DFT results

C10H11NO2 (P21) by r²SCAN+rVV10 -> shear modulus 6.6 GPa, Young modulus 17.0 GPa, Poisson's ratio 0.29, calculated density 1.42 g/cc, B 13.7 GPa, A^U 0.84
MoMnCo2 (P4/mmm) by r2SCAN meta-GGA -> shear modulus 104 GPa, Young modulus 266 GPa, Poisson's ratio 0.28, calculated density 8.74 g/cc, B 200 GPa, A^U 0.26
Ta2V3Cu (P63/mmc) by r2SCAN meta-GGA -> shear modulus 78.1 GPa, Young modulus 208 GPa, Poisson's ratio 0.33, calculated density 11 g/cc, B 205 GPa, A^U 0.18
Mn<sub>2</sub>As<sub>3</sub> (#12) by r2SCAN meta-GGA -> shear modulus 37.5 GPa, Young modulus 93.9 GPa, Poisson's ratio 0.25, calculated density 6.03 g/cc, B 61.8 GPa, A^U 0.52
Mn3FeS6 (R-3) by r2SCAN meta-GGA -> shear modulus 36.7 GPa, Young modulus 90.1 GPa, Poisson's ratio 0.23, calculated density 3.88 g/cc, B 55.0 GPa, A^U 0.15
Al<sub>4</sub>Hf<sub>2</sub>C<sub>5</sub> (#166) by r2SCAN meta-GGA -> shear modulus 144 GPa, Young modulus 348 GPa, Poisson's ratio 0.21, calculated density 6.71 g/cc, B 198 GPa, A^U 0.06
FeTaZr<sub>2</sub> (#99) by r2SCAN meta-GGA -> shear modulus 48.2 GPa, Young modulus 127 GPa, Poisson's ratio 0.32, calculated density 9.35 g/cc, B 111 GPa, A^U 0.68
GaLa (#221) by r2SCAN meta-GGA -> shear modulus 30.7 GPa, Young modulus 77.9 GPa, Poisson's ratio 0.27, calculated density 6.45 g/cc, B 56.6 GPa, A^U 1.0
ScSr<sub>2</sub>F<sub>7</sub> (#14) by r2SCAN meta-GGA -> shear modulus 37.9 GPa, Young modulus 97.7 GPa, Poisson's ratio 0.29, calculated density 4.31 g/cc, B 76.0 GPa, A^U 0.23
GaCr<sub>3</sub> (#223) by r2SCAN meta-GGA -> shear modulus 70.7 GPa, Young modulus 169 GPa, Poisson's ratio 0.20, calculated density 6.53 g/cc, B 92.4 GPa, A^U 0.00
AlLa<sub>2</sub>Sb<sub>4</sub> (#115) by r²SCAN+rVV10 -> shear modulus 34.3 GPa, Young modulus 86.3 GPa, Poisson's ratio 0.26, calculated density 6.40 g/cc, B 58.0 GPa, A^U 0.57
CaPdSn2 (Cmcm) by r2SCAN meta-GGA -> shear modulus 26.7 GPa, Young modulus 70.4 GPa, Poisson's ratio 0.32, calculated density 6.86 g/cc, B 62.9 GPa, A^U 1.1
Ni<sub>3</sub>Ca<sub>5</sub> (#140) by r2SCAN meta-GGA -> shear modulus 16.9 GPa, Young modulus 44.2 GPa, Poisson's ratio 0.31, calculated density 3.17 g/cc, B 38.0 GPa, A^U 0.12
W<sub>2</sub>AmNaO<sub>8</sub> (#82) by r2SCAN meta-GGA -> shear modulus 33.8 GPa, Young modulus 88.5 GPa, Poisson's ratio 0.31, calculated density 7.97 g/cc, B 77.3 GPa, A^U 0.76
ScPdGa (Pnma) by r2SCAN meta-GGA -> shear modulus 35.2 GPa, Young modulus 95.8 GPa, Poisson's ratio 0.36, calculated density 7.10 g/cc, B 108 GPa, A^U 0.91
Ba<sub>3</sub>P<sub>2</sub> (#122) by r²SCAN+rVV10 -> shear modulus 18.5 GPa, Young modulus 46.4 GPa, Poisson's ratio 0.25, calculated density 4.50 g/cc, B 31.3 GPa, A^U 0.31